DFT results

At the r2SCAN level, a TiTa₂Nb₂(001) slab (I4/mmm) (remark: on the Ti side of (001), next to Ti) shows a barrier to splitting adsorbed NH3 in r2SCAN of 0.64 eV and a transition-state energy for splitting NH3 in r2SCAN of -0.292 eV. According to r2SCAN+rVV10, Ca5Ni9P7 (P-6) has a density of 4.92 g/cm³, an energy above competing phases of 73 meV/atom, a cohesive energy of 4.66 eV/atom and a states at Fermi level of 0.59 per eV per atom.